At the HISS level, Ti at the Y position in YCaBa2Te4 (P2/m, monoclinic) (1 out of 4) shows a net spin moment of the cell of 1.928 μB and a largest spin moment on one atom of 1.870 μB.
According to DFT (PBEsol), the (010) surface of MgCdSSe (Pm) (6.2 Å film) has an ionization energy of 5.98 eV.
According to DFT (PBEsol), a neutral Co-on-Mn antisite in SnCo2Mn (P4/mmm, tetragonal) (cell size N_atoms = 32) has a density of states within about 0.4 eV of the Fermi level of 0.641 states/eV per atom, a spin polarisation near the Fermi level of 2.65 %, a net spin moment of the cell of 40.04 μB and a largest spin moment on one atom of 3.231 μB.
According to PET-OMat-S (machine-learned potential), the (110) surface of MgHfPtPd (F-43m) (4.6 Å film) has a surface energy of 1.26 J/m2.